We ran SG4 on Co_Pd in orthorhombic AuPdRhZr in Pmmm (1 in 8) and found that its density of states within about 0.4 eV of the Fermi energy is 0.145 states/eV per atom.

When Ag_Au (16-fold site) in rhombohedral Cu7Au6 in R-3m (1 in 24) is calculated with DFT (PBEsol), the density of states within about 0.4 eV of the Fermi energy is 0.312 states/eV per atom.

We ran hybrid DFT (HSE06) on neutral Zn_Y in tetragonal Ga2ZnY in P4/mmm (32-atom cell) and found that its density of states within about 0.4 eV of the Fermi energy is 0.327 states/eV per atom.

We ran vdW-DF3-opt2 on As_S (site 3 of 4) in trigonal NbHf3S8 in P-3m1 (1 in 24) and found that its density of states within about 0.4 eV of the Fermi energy is 0.352 states/eV per atom.